RPBE on rescaled r2SCAN geometries predicts that a free-standing 0.98 nm thick (100) film of PtAl intermetallic (P213) (8 atomic layers, both faces Al/Pt-terminated and cut 0.92 Å above the next Al/Pt layer, 300 K, current along the less conductive in-plane <100> axis) (remark: not checked against measurements) has a ballistic conductance per unit width of 5.23 G₀/nm, a ballistic conductance normalised to cross-sectional area of 0.410 ×10¹⁵ S/m², a per-area ballistic conductance ratio (G/A)/(G/A)_bulk of 1.77 and a σ/σ_bulk (same constant τ) of 1.65. DFT-r2SCAN gives a free-standing 1.33 nm thick (111) film of Ir (Fm-3m) (6 atomic layers, 300 K, current along [1-21]) (remark: not checked against measurements) a ballistic conductance per unit width at E − EF = -0.2 eV of 31.2 G₀/nm, a ballistic conductance per unit width at E − EF = -0.1 eV of 30.7 G₀/nm, a ballistic conductance per unit width at E − EF = +0.1 eV of 30.0 G₀/nm and a ballistic conductance per unit width at E − EF = +0.2 eV of 28.5 G₀/nm. DFT-r2SCAN gives a free-standing 1.48 nm thick (110) film of IrAl intermetallic (Pm-3m) (7 atomic layers, 300 K, current along [001]) (remark: not checked against measurements) a ballistic conductance per unit width of 11.3 G₀/nm, a ballistic conductance normalised to cross-sectional area of 0.589 ×10¹⁵ S/m², a per-area ballistic conductance ratio (G/A)/(G/A)_bulk of 1.83 and a σ/σ_bulk (same constant τ) of 1.67. PBEsol + non-self-consistent spin-orbit coupling on rescaled r2SCAN geometries gives a free-standing 1.11 nm thick (0001) film of molybdenum phosphide MoP (P-6m2) (7 atomic layers, both faces Mo-terminated, with 5.5 H atoms/nm² adsorbed in an ordered layer on the top face, 300 K, current along [11-20]) (remark: not checked against measurements) a ballistic conductance per unit width of 8.49 G₀/nm, a ballistic conductance normalised to cross-sectional area of 0.595 ×10¹⁵ S/m², a per-area ballistic conductance ratio (G/A)/(G/A)_bulk of 0.949, a σ/σ_bulk (same constant τ) of 0.413 and a G_bal/G_bal,clean along the same crystal direction of 0.884. RPBE on rescaled r2SCAN geometries predicts that a free-standing 0.4 nm thick (111) film of ZrN (Fm-3m) (3 atomic layers, both faces Zr-terminated, 300 K, current along [10-1]) (remark: not checked against measurements) has a ballistic conductance per unit width of 5.46 G₀/nm, a ballistic conductance normalised to cross-sectional area of 1.06 ×10¹⁵ S/m², a per-area ballistic conductance ratio (G/A)/(G/A)_bulk of 0.952, a σ/σ_bulk (same constant τ) of 0.469 and a ratio of majority-spin to total ballistic conductance of 28 %. RPBE on rescaled r2SCAN geometries gives a free-standing 0.4 nm thick (110) film of Rh (Fm-3m) (3 atomic layers, 300 K, current along [001]) (remark: not checked against measurements; functionals differ widely on its moments) a ballistic conductance per unit width of 7.29 G₀/nm, a ballistic conductance normalised to cross-sectional area of 1.38 ×10¹⁵ S/m², a per-area ballistic conductance ratio (G/A)/(G/A)_bulk of 0.594, a σ/σ_bulk (same constant τ) of 0.325 and a ratio of majority-spin to total ballistic conductance of 59 %. DFT-r2SCAN predicts that a free-standing 0.41 nm thick (11-20) film of Ru (P63/mmc) (3 atomic layers, 300 K, current along [0001]) (remark: not checked against measurements; magnetic here, unlike the bulk, perhaps spuriously; functionals differ widely on its moments; very sensitive to the Fermi level) has a ballistic conductance per unit width of 4.21 G₀/nm, a ballistic conductance normalised to cross-sectional area of 0.803 ×10¹⁵ S/m², a per-area ballistic conductance ratio (G/A)/(G/A)_bulk of 0.478, a σ/σ_bulk (same constant τ) of 0.338 and a fraction of the ballistic conductance carried by the more conductive spin channel of 50 %. RPBE on rescaled r2SCAN geometries gives a free-standing 0.41 nm thick (010) film of TiSi2 (Fddd) (with a the shortest axis and c the longest, 6 atomic layers, both faces Si-terminated and cut 0.72 Å above the next Ti layer, 300 K, current along [10-1]) (remark: not checked against measurements; partly reconstructed from the ideal cut; very sensitive to the Fermi level) a ballistic conductance per unit width at E − EF = -0.2 eV of 2.31 G₀/nm, a ballistic conductance per unit width at E − EF = -0.1 eV of 2.10 G₀/nm, a ballistic conductance per unit width at E − EF = +0.1 eV of 0.996 G₀/nm and a ballistic conductance per unit width at E − EF = +0.2 eV of 1.31 G₀/nm. PBEsol on rescaled r2SCAN geometries gives a free-standing 0.92 nm thick (111) film of TiAl intermetallic (P4/mmm) (indices of the four-atom cell, 4 atomic layers, 300 K, current along [11-2]) (remark: not checked against measurements; functionals differ widely on its moments) a ballistic conductance per unit width of 6.55 G₀/nm, a ballistic conductance normalised to cross-sectional area of 0.552 ×10¹⁵ S/m², a per-area ballistic conductance ratio (G/A)/(G/A)_bulk of 0.657, a σ/σ_bulk (same constant τ) of 0.388 and a ratio of majority-spin to total ballistic conductance of 51 %. DFT-r2SCAN gives a free-standing 0.77 nm thick (100) film of nickel silicide NiSi (Pnma) (12 atomic layers, both faces Si-terminated and cut 0.87 Å above the next Ni layer, with 5.4 Cl atoms/nm² adsorbed in an ordered layer on the top face, 300 K, current along [010]) (remark: not checked against measurements) a ballistic conductance per unit width of 5.65 G₀/nm, a ballistic conductance normalised to cross-sectional area of 0.571 ×10¹⁵ S/m², a per-area ballistic conductance ratio (G/A)/(G/A)_bulk of 1.01, a σ/σ_bulk (same constant τ) of 0.625 and a G_bal/G_bal,clean along the same crystal direction of 0.872. DFT-r2SCAN predicts that a free-standing 1.25 nm thick (001) film of titanium silicide TiSi (Pnma) (20 atomic layers, both faces Si/Ti-terminated and cut 1.13 Å above the next Si/Ti layer, 300 K, current along [010]) (remark: not checked against measurements) has a ballistic conductance per unit width at E − EF = -0.2 eV of 5.85 G₀/nm, a ballistic conductance per unit width at E − EF = -0.1 eV of 5.94 G₀/nm, a ballistic conductance per unit width at E − EF = +0.1 eV of 5.11 G₀/nm and a ballistic conductance per unit width at E − EF = +0.2 eV of 4.99 G₀/nm. PBEsol on rescaled r2SCAN geometries gives a free-standing 0.67 nm thick (112) film of tantalum arsenide TaAs (I41md) (6 atomic layers, unlike faces with the top one Ta-terminated, 300 K, current along [11-1]) (remark: not checked against measurements; functionals differ widely on its moments; very sensitive to the Fermi level) a ballistic conductance per unit width at E − EF = -0.2 eV of 2.81 G₀/nm, a ballistic conductance per unit width at E − EF = -0.1 eV of 2.39 G₀/nm, a ballistic conductance per unit width at E − EF = +0.1 eV of 3.90 G₀/nm and a ballistic conductance per unit width at E − EF = +0.2 eV of 2.80 G₀/nm. DFT-r2SCAN predicts that a free-standing 0.89 nm thick (110) film of Mo (Im-3m) (4 atomic layers, 300 K, current along [001]) (remark: not checked against measurements) has a ballistic conductance per unit width of 19.6 G₀/nm, a ballistic conductance normalised to cross-sectional area of 1.70 ×10¹⁵ S/m², a per-area ballistic conductance ratio (G/A)/(G/A)_bulk of 1.38 and a σ/σ_bulk (same constant τ) of 1.18. DFT-r2SCAN gives a free-standing 4 nm thick (110) film of RhAl intermetallic (Pm-3m) (19 atomic layers, 300 K, current along [1-10]) (remark: not checked against measurements) a ballistic conductance per unit width at E − EF = -0.2 eV of 17.9 G₀/nm, a ballistic conductance per unit width at E − EF = -0.1 eV of 17.9 G₀/nm, a ballistic conductance per unit width at E − EF = +0.1 eV of 20.2 G₀/nm and a ballistic conductance per unit width at E − EF = +0.2 eV of 22.9 G₀/nm. RPBE on rescaled r2SCAN geometries gives a free-standing 3.01 nm thick (110) film of cobalt silicide CoSi2 (Fm-3m) (16 atomic layers, 300 K, current along [1-10]) (remark: not checked against measurements) a ballistic conductance per unit width at E − EF = -0.2 eV of 30.0 G₀/nm, a ballistic conductance per unit width at E − EF = -0.1 eV of 28.0 G₀/nm, a ballistic conductance per unit width at E − EF = +0.1 eV of 25.7 G₀/nm and a ballistic conductance per unit width at E − EF = +0.2 eV of 24.0 G₀/nm. DFT-r2SCAN predicts that a free-standing 1.81 nm thick (111) film of RuAl intermetallic (Pm-3m) (21 atomic layers, both faces Al-terminated, 300 K, current along [1-21]) (remark: not checked against measurements) has a ballistic conductance per unit width of 19.1 G₀/nm, a ballistic conductance normalised to cross-sectional area of 0.817 ×10¹⁵ S/m², a per-area ballistic conductance ratio (G/A)/(G/A)_bulk of 0.597 and a σ/σ_bulk (same constant τ) of 0.363. RPBE on rescaled r2SCAN geometries predicts that a free-standing 1.11 nm thick (100) film of iridium silicide IrSi (Pnma) (12 atomic layers, both faces Si-terminated and cut 1.00 Å above the next Ir layer, 300 K, current along [010]) (remark: not checked against measurements) has a ballistic conductance per unit width at E − EF = -0.2 eV of 8.89 G₀/nm, a ballistic conductance per unit width at E − EF = -0.1 eV of 8.86 G₀/nm, a ballistic conductance per unit width at E − EF = +0.1 eV of 8.97 G₀/nm and a ballistic conductance per unit width at E − EF = +0.2 eV of 8.24 G₀/nm. RPBE on rescaled r2SCAN geometries predicts that a free-standing 0.43 nm thick (0001) film of Os (P63/mmc) (2 atomic layers, 300 K, current along [1-100]) (remark: not checked against measurements) has a ballistic conductance per unit width of 9.06 G₀/nm, a ballistic conductance normalised to cross-sectional area of 1.61 ×10¹⁵ S/m², a per-area ballistic conductance ratio (G/A)/(G/A)_bulk of 1.44 and a σ/σ_bulk (same constant τ) of 1.05. DFT-PBEsol predicts that a free-standing 0.23 nm thick (111) film of Pt (Fm-3m) (1 atomic layer, 300 K, current along [1-21]) (remark: not checked against measurements) has a ballistic conductance per unit width at E − EF = -0.2 eV of 9.89 G₀/nm, a ballistic conductance per unit width at E − EF = -0.1 eV of 8.18 G₀/nm, a ballistic conductance per unit width at E − EF = +0.1 eV of 6.90 G₀/nm and a ballistic conductance per unit width at E − EF = +0.2 eV of 6.31 G₀/nm. DFT-r2SCAN gives a free-standing 3.06 nm thick (100) film of Al3Sc (Pm-3m) (15 atomic layers, both faces Al-terminated, 300 K, current along [010]) (remark: not checked against measurements) a ballistic conductance per unit width at E − EF = -0.2 eV of 21.1 G₀/nm, a ballistic conductance per unit width at E − EF = -0.1 eV of 20.5 G₀/nm, a ballistic conductance per unit width at E − EF = +0.1 eV of 20.0 G₀/nm and a ballistic conductance per unit width at E − EF = +0.2 eV of 19.0 G₀/nm. RPBE on rescaled PBEsol geometries predicts that a free-standing 0.42 nm thick (100) film of CoAl intermetallic (Pm-3m) (3 atomic layers, both faces Al-terminated, 300 K, current along [011]) (remark: not checked against measurements) has a ballistic conductance per unit width of 5.12 G₀/nm, a ballistic conductance normalised to cross-sectional area of 0.920 ×10¹⁵ S/m², a per-area ballistic conductance ratio (G/A)/(G/A)_bulk of 2.20, a σ/σ_bulk (same constant τ) of 2.34 and a ratio of majority-spin to total ballistic conductance of 69 %. RPBE on rescaled r2SCAN geometries predicts that a free-standing 0.72 nm thick (0001) film of TaN (P-6m2) (5 atomic layers, both faces Ta-terminated, with 6.7 Cl atoms/nm² adsorbed in an ordered layer on the top face, 300 K, current along [11-20]) (remark: not checked against measurements; a slightly lower magnetic state may exist; the adsorbed atoms are so close that they probably repel and overlap) has a ballistic conductance per unit width of 4.59 G₀/nm, a ballistic conductance normalised to cross-sectional area of 0.488 ×10¹⁵ S/m², a per-area ballistic conductance ratio (G/A)/(G/A)_bulk of 11.8 and a σ/σ_bulk (same constant τ) of 9.66. PBEsol on rescaled r2SCAN geometries predicts that a free-standing 5.07 nm thick (111) film of Al (Fm-3m) (22 atomic layers, 300 K, current along [1-21]) (remark: not checked against measurements) has a ballistic conductance per unit width at E − EF = -0.2 eV of 78.7 G₀/nm, a ballistic conductance per unit width at E − EF = -0.1 eV of 79.3 G₀/nm, a ballistic conductance per unit width at E − EF = +0.1 eV of 80.2 G₀/nm and a ballistic conductance per unit width at E − EF = +0.2 eV of 81.4 G₀/nm. DFT-r2SCAN gives a free-standing 1.24 nm thick (111) film of Cu (Fm-3m) (6 atomic layers, with 9 H atoms/nm² adsorbed in an ordered layer on the top face, 300 K, current along [10-1]) (remark: not checked against measurements) a ballistic conductance per unit width at E − EF = -0.2 eV of 12.1 G₀/nm, a ballistic conductance per unit width at E − EF = -0.1 eV of 13.0 G₀/nm, a ballistic conductance per unit width at E − EF = +0.1 eV of 12.8 G₀/nm and a ballistic conductance per unit width at E − EF = +0.2 eV of 12.6 G₀/nm. RPBE on rescaled r2SCAN geometries predicts that a free-standing 1.17 nm thick (110) film of Ta (Im-3m) (5 atomic layers, 300 K, current along [1-1-1]) (remark: not checked against measurements) has a ballistic conductance per unit width of 18.6 G₀/nm, a ballistic conductance normalised to cross-sectional area of 1.22 ×10¹⁵ S/m², a per-area ballistic conductance ratio (G/A)/(G/A)_bulk of 0.723 and a σ/σ_bulk (same constant τ) of 0.569. PBEsol on rescaled r2SCAN geometries gives a free-standing 0.23 nm thick (110) film of tungsten silicide WSi2 (I4/mmm) (1 atomic layer, 300 K, current along [1-10]) (remark: not checked against measurements) a ballistic conductance per unit width of 5.06 G₀/nm, a ballistic conductance normalised to cross-sectional area of 1.73 ×10¹⁵ S/m², a per-area ballistic conductance ratio (G/A)/(G/A)_bulk of 12.5, a σ/σ_bulk (same constant τ) of 16.1 and a ratio of majority-spin to total ballistic conductance of 40 %. RPBE on rescaled r2SCAN geometries predicts that a free-standing 1.84 nm thick (110) film of CuAl2 (I4/mcm) (17 atomic layers, both faces Al-terminated and cut 1.35 Å above the next Al layer, with 4.9 F atoms/nm² adsorbed in an ordered layer on the top face, 300 K, current along [1-1-1]) (remark: not checked against measurements) has a ballistic conductance per unit width at E − EF = -0.2 eV of 15.9 G₀/nm, a ballistic conductance per unit width at E − EF = -0.1 eV of 15.2 G₀/nm, a ballistic conductance per unit width at E − EF = +0.1 eV of 15.7 G₀/nm and a ballistic conductance per unit width at E − EF = +0.2 eV of 14.9 G₀/nm. DFT-r2SCAN predicts that a free-standing 0.76 nm thick (111) film of RuSi (Pm-3m) (9 atomic layers, both faces Si-terminated, 300 K, current along [1-21]) (remark: not checked against measurements) has a ballistic conductance per unit width of 6.47 G₀/nm, a ballistic conductance normalised to cross-sectional area of 0.662 ×10¹⁵ S/m², a per-area ballistic conductance ratio (G/A)/(G/A)_bulk of 1.53 and a σ/σ_bulk (same constant τ) of 0.856. PBEsol on rescaled r2SCAN geometries predicts that a free-standing 0.78 nm thick (001) film of molybdenum silicide MoSi2 (I4/mmm) (6 atomic layers, both faces Si-terminated and cut 1.29 Å above the next Mo layer, with 9.7 O atoms/nm² adsorbed in an ordered layer on the top face, 300 K, current along [010]) (remark: not checked against measurements; partly reconstructed from the ideal cut) has a ballistic conductance per unit width of 3.24 G₀/nm, a ballistic conductance normalised to cross-sectional area of 0.322 ×10¹⁵ S/m², a per-area ballistic conductance ratio (G/A)/(G/A)_bulk of 2.74 and a σ/σ_bulk (same constant τ) of 1.37. DFT-r2SCAN predicts that a free-standing 1.15 nm thick (111) film of Nb (Im-3m) (12 atomic layers, 300 K, current along [10-1]) (remark: not checked against measurements; magnetic here, unlike the bulk, perhaps spuriously; functionals differ widely on its moments) has a ballistic conductance per unit width at E − EF = -0.2 eV of 10.6 G₀/nm, a ballistic conductance per unit width at E − EF = -0.1 eV of 5.81 G₀/nm, a ballistic conductance per unit width at E − EF = +0.1 eV of 6.26 G₀/nm and a ballistic conductance per unit width at E − EF = +0.2 eV of 6.95 G₀/nm. DFT-r2SCAN predicts that a free-standing 0.43 nm thick (100) film of Mo2N (I41/amd) (2 atomic layers, 300 K, current along [010]) (remark: not checked against measurements) has a ballistic conductance per unit width at E − EF = -0.2 eV of 5.46 G₀/nm, a ballistic conductance per unit width at E − EF = -0.1 eV of 6.63 G₀/nm, a ballistic conductance per unit width at E − EF = +0.1 eV of 6.07 G₀/nm and a ballistic conductance per unit width at E − EF = +0.2 eV of 4.95 G₀/nm.